{"formula": "Al2TiCl8", "sg": "C2/c, #15", "xc": "r²SCAN+D3(BJ)", "lattice parameter a [Å]": 17.04, "lattice parameter b [Å]": 7.502, "cell length c [Å]": 11.76}
{"formula": "Ti2FePtSb2", "sg": "Fdd2", "case": "As substituting for Sb, 1 in 8", "xc": "r2SCAN", "lattice parameter a [Å]": 8.523, "lattice parameter b [Å]": 8.528, "cell length c [Å]": 11.90, "mean distance between the dopant and its 10 nearest neighbours [Å]": 2.785, "volume change per atom [%]": -1.479}
{"formula": "Mo2C", "sg": "P-31m, #162", "xc": "r2SCAN", "lattice parameter a [Å]": 5.217, "cell length c [Å]": 4.750}
{"formula": "CuAg2", "sg": "C2/m, #12", "xc": "r2SCAN", "lattice parameter a [Å]": 4.118, "lattice parameter b [Å]": 4.116, "cell length c [Å]": 16.44}
{"formula": "InLiP2O7", "sg": "P21, #4", "case": "Mg(Li) center, 1 of 6 replaced", "xc": "HSE06", "lattice parameter a [Å]": 4.960, "lattice parameter b [Å]": 7.078, "cell length c [Å]": 8.641, "mean distance between the dopant and its 4 nearest neighbours [Å]": 2.025, "volume change per atom [%]": 1.891}
{"formula": "ZnNi8Co2", "sg": "C2/m, #12", "xc": "PBEsol", "lattice parameter a [Å]": 12.59, "lattice parameter b [Å]": 3.479, "cell length c [Å]": 5.497, "density [g/cm³]": 9.320, "average nearest-neighbor distance ⟨dNN⟩ [Å]": 2.431, "conventional-cell β [°]": 104.9}
{"formula": "Zr3CAs", "sg": "Cmcm, #63", "case": "Al(As) center, 1 of 6 replaced", "xc": "r2SCAN", "lattice parameter a [Å]": 3.516, "lattice parameter b [Å]": 11.26, "cell length c [Å]": 8.807, "mean distance between the dopant and its 8 nearest neighbours [Å]": 2.871, "volume change per atom [%]": 0.792}
{"formula": "TiCoNiCu", "sg": "Pmmm", "case": "Pt substituting for Ni, 1 in 8", "xc": "r2SCAN", "lattice parameter a [Å]": 3.359, "lattice parameter b [Å]": 3.652, "cell length c [Å]": 3.831, "mean distance between the dopant and its 12 nearest neighbours [Å]": 2.606, "volume change per atom [%]": 1.529}
{"formula": "In4Zn3AgBa2", "sg": "C222, #21", "case": "Al(In) center (site 2 of 3), 1 of 12 replaced", "xc": "PBEsol", "lattice parameter a [Å]": 6.608, "lattice parameter b [Å]": 6.622, "cell length c [Å]": 11.30, "mean distance between the dopant and its 4 nearest neighbours [Å]": 2.685, "volume change per atom [%]": -1.070}
{"formula": "Rh3Nb", "sg": "Pm-3m, #221", "experiment": "a = 3.865 Å (L1_2)", "xc": "r2SCAN", "lattice parameter a [Å]": 3.866, "density [g/cm³]": 11.54, "average nearest-neighbor distance ⟨dNN⟩ [Å]": 2.734, "minimum atomic pair distance r_min [Å]": 2.734}
{"formula": "Ga3P2As", "sg": "Pm", "xc": "r2SCAN", "lattice parameter a [Å]": 6.763, "lattice parameter b [Å]": 3.905, "cell length c [Å]": 9.562, "conventional-cell β [°]": 90.02}
{"formula": "V3Ta3O13", "sg": "Cm, #8", "case": "N(O) center (site 12 of 13), 1 of 26 replaced", "xc": "HSE06", "lattice parameter a [Å]": 12.61, "lattice parameter b [Å]": 3.848, "cell length c [Å]": 10.22, "mean distance between the dopant and its 3 nearest neighbours [Å]": 1.993, "volume change per atom [%]": -0.111}
{"formula": "VNb4TaC3", "sg": "P3m1, #156", "case": "O(C) center (next to 3 Nb and 3 V), 1 of 12 replaced", "xc": "r2SCAN", "lattice parameter a [Å]": 3.100, "cell length c [Å]": 14.62, "mean distance between the dopant and its 6 nearest neighbours [Å]": 2.155, "volume change per atom [%]": -0.204}
{"formula": "Rh2HfLa", "sg": "P4/mmm, #123", "xc": "r2SCAN", "lattice parameter a [Å]": 3.279, "cell length c [Å]": 7.369, "density [g/cm³]": 10.96, "average nearest-neighbor distance ⟨dNN⟩ [Å]": 2.867, "minimum atomic pair distance r_min [Å]": 2.760}
{"formula": "NbTa2CrC4", "sg": "R3m, #160", "xc": "r2SCAN", "lattice parameter a [Å]": 3.142, "cell length c [Å]": 29.96}
{"formula": "α-YSF", "sg": "P4/nmm, #129", "case": "Te(S) center, 1 of 8 replaced", "xc": "HSE06", "lattice parameter a [Å]": 3.805, "cell length c [Å]": 6.936, "mean distance between the dopant and its 13 nearest neighbours [Å]": 3.151, "volume change per atom [%]": 3.710}